{"formula": "ordered Hf0.5Zr0.5C", "sg": "R-3m", "case": "oxygen substitutional on carbon (OC), sublattice concentration 1/14", "xc": "PBEsol", "lattice constant a [Å]": 3.275, "lattice constant c [Å]": 16.06, "mean distance from the doped site to its 6 nearest neighbours [Å]": 2.362, "change in volume per atom [%]": -0.286}
{"formula": "CaCo2As2", "sg": "I4/mmm", "xc": "PBEsol", "remark": "doubtful: the average over energy may be far from the value at the Fermi level itself, and can even change the other way", "spin polarisation near the Fermi level [%]": 6.06}
{"formula": "Hf8C5", "sg": "R-3m", "case": "titanium substitutional on hafnium (TiHf) (3-fold site), sublattice concentration 1/16", "xc": "PBEsol", "density of states within about 0.4 eV of the Fermi level [states/eV per atom]": 0.414}
{"formula": "HfZrO4", "sg": "P21/c", "xc": "HSE06", "calculated band gap [eV]": 5.30}
{"formula": "RuCuAl2", "sg": "Cmme", "xc": "r²SCAN", "density of states within about 0.2 eV of the Fermi level [states/eV per atom]": 0.458}
{"formula": "Na2Li2TaNb3O12", "sg": "R3", "xc": "MACE-MPA-0 (machine-learned potential)", "formation energy [eV/atom]": -2.66}
{"formula": "CoC2N2S2", "sg": "C2/m", "case": "2D form, layer count 1", "xc": "rVV10", "electron affinity [eV]": 4.88}
{"formula": "RuRh", "sg": "C2/m", "case": "(001) surface, film thickness 13.8 Å", "xc": "PBE", "density of states within about 0.2 eV of the Fermi level [states/eV per atom]": 1.331}
{"formula": "PdSe2 (palladium diselenide)", "sg": "Pa-3", "case": "(010) surface, film thickness 12.5 Å", "xc": "r²SCAN", "remark": "doubtful: it includes the strain energy of another functional's geometry", "surface energy [J/m2]": 0.07}
{"formula": "Ta2NbAsO10", "sg": "Amm2", "xc": "PBE", "calculated band gap [eV]": 3.10}
{"formula": "ordered PdTe0.5S1.5", "sg": "P2_1", "case": "(001) surface, film thickness 6.2 Å", "xc": "r²SCAN", "remark": "doubtful: the cells may differ in a second way, such as a distortion that only some of them made, so their differences needn't come from the stated change", "density of states within about 0.2 eV of the Fermi level [states/eV per atom]": 0.161}
{"formula": "Cd2SnGeO6", "sg": "R3", "case": "neutral tin monovacancy (VSn), periodic cell with 40 atoms", "xc": "PBE", "net spin moment of the cell [μB]": 3.949, "largest spin moment on one atom [μB]": 0.317}
{"formula": "ordered W0.5Mo0.5Te2", "case": "2D form", "xc": "PBEsol", "lattice constant a [Å]": 3.494, "lattice constant b [Å]": 6.052, "height between the outermost atoms [Å]": 3.613}
{"formula": "4H-germanium", "case": "(0001) surface, slab thickness 20.0 Å, H-passivated", "xc": "PBE", "work function [eV]": 4.28}
{"formula": "WMo2Pt6", "sg": "C2/m", "case": "neutral platinum monovacancy (VPt) (next to 5 Mo and 7 Pt), 27-atom supercell, elemental reference states", "xc": "MACE-MPA-0 (machine-learned potential)", "formation energy [eV]": 2.23}
{"formula": "ferrite (iron)", "case": "(110) surface, film thickness 10.0 Å", "experiment": "Fe (Im-3m): mean surface energy 2.1 J/m² (generally measured just below the melting point)", "xc": "PET-OMat-S (machine-learned potential)", "surface energy [J/m2]": 2.58}